First-principles data

Si-terminated bare CoSi2(111) surface (outermost trilayer Si-Co-Si), surface Co atom (bonded to 7 Si, and to C of the adsorbate; 0.4 Å below the adsorbate-free surface's top heavy atom) beside reacted CF3 (split into CF2 (on Co and Si) and F (on Si)), adsorbed at a surface density of 0.91 × 10¹⁴ per cm² / PBEsol ΔSCF on r2SCAN+rVV10 geometries (remark: its lab check passed, but had no case like this; other products may be lower) / XPS chemical shift of Co 2p3/2 from the substrate component -0.02 eV
the aqueous equilibrium [Pt(H2O)4]²⁺ + C2H7NO ⇌ [Pt(C2H7NO)(H2O)2]²⁺ + 2 H2O, ligand, in any protonation state: ethanolamine / LC-ωPBE-D3(BJ)/SMD//B3LYP-D4 with no outer waters (remark: the same calculation in ωB97M-V/SMD missed its lab check; the method's mean absolute error on like measurements is 8.8 log units) / common logarithm of the equilibrium binding constant at 25 °C 19.9